Simulation summary

When the lutetium scandium fluoride LuScF6 [Fm-3m] is calculated with r²SCAN, the effective electron mass m_n* in the direction of lowest mass is 2.92 m_0, the largest principal value of the conduction-band effective mass tensor is 2.92 m_0, the electron DOS mass is 10.40 m_0, the energy of the next band above the CBM at the same k-point, relative to the CBM is 0.00 eV, the smallest splitting between the lowest and next conduction bands near the conduction band minimum is 0.00 eV and the lowest hole effective mass in any crystal direction is 10.98 m_0.
When Sr2BN2I [P-6m2] is calculated with r²SCAN+rVV10, the effective electron mass m_n* in the direction of lowest mass is 0.40 m_0, the largest principal value of the conduction-band effective mass tensor is 0.42 m_0, the electron DOS mass is 0.40 m_0, the energy of the next band above the CBM at the same k-point, relative to the CBM is 1.68 eV, the smallest splitting between the lowest and next conduction bands near the conduction band minimum is 1.60 eV and the lowest hole effective mass in any crystal direction is 4.28 m_0.
When chalcopyrite CuAlS2 [I-42d] is calculated with r²SCAN, the effective electron mass m_n* in the direction of lowest mass is 0.34 m_0, the largest principal value of the conduction-band effective mass tensor is 0.66 m_0, the electron DOS mass is 0.52 m_0, the energy of the next band above the CBM at the same k-point, relative to the CBM is 0.02 eV, the smallest splitting between the lowest and next conduction bands near the conduction band minimum is 0.02 eV and the lowest hole effective mass in any crystal direction is 1.19 m_0. In experiments on it, the electron mass is 0.12 m_e (single crystal, exciton reflectivity analysis) and the hole mass is 1.1 m_e (single crystal, heavy holes, topmost valence band V1, from exciton translation mass 1.0-1.3, exciton reflectivity analysis).